First-principles data

* wurtzite AlN with B on 2.08% of the cation sites, stress-free, one quasi-random Al47BN48 cell, uniform polarization reversal through the layered hexagonal structure: GGA-PBEsol (remark: not checked against measurements) energy barrier to polarisation reversal, ΔEb 207.3 meV per formula unit, energy offset of the reversed-polarization state from the starting state, without dopant migration 0.0 meV per formula unit
* polar orthorhombic HfO2 (space group Pca2_1) with 12.5% of the cations replaced by Gd and 12.5% by Nb, zero external stress, single Hf24Gd4Nb4O64 SQS cell, concerted ferroelectric switching by O migration across the cation layers via Pbcm: r2SCAN+rVV10 (remark: not checked against measurements) energy barrier to polarisation reversal, ΔEb 132.3 meV per formula unit, energy offset of the reversed-polarization state from the starting state, without dopant migration 0.9 meV per formula unit, spontaneous polarisation along c, taken as half the switched charge 67.1 μC/cm2